## NiAu3O6 (P3121)
r2SCAN+U results
magnetization M: 0.10 μB per atom

## Bi2O2S (Pnnm)
r2SCAN results
magnetization M: 0.00 μB per atom

## Cs$_{2}$TlInAs$_{2}$ (Ibam, #72)
r2SCAN+rVV10 results
magnetization M: 0.00 μB per atom

## Sr$_{5}$Bi$_{3}$O$_{12}$ (P$\bar{1}$, #2)
r2SCAN results
magnetization M: 0.00 μB per atom